Computed values

crystal	space group	system	functional	result
tetragonal AsNb4Ni	P4/mcc, tetragonal	Ta-for-Nb substitution, on 1 of 16 sublattice sites	HSE06 hybrid DFT	DOS within ~0.4 eV of E_F 0.567 states/eV per atom
PtSn2	P21/c	(010) surface, 9.9 Å film	r2SCAN+SOC	E_vac − E_F 4.29 eV
rhombohedral O12SeW3	R-3, rhombohedral	-	r2SCAN meta-GGA	volume 11.9 Å³ per atom
trigonal CdO6TeTi	P312, trigonal	neutral O self-interstitial, simulation box of 27 atoms	HISS	computed largest energy gap near the Fermi level 4.393 eV; computed occupied-unoccupied gap 4.393 eV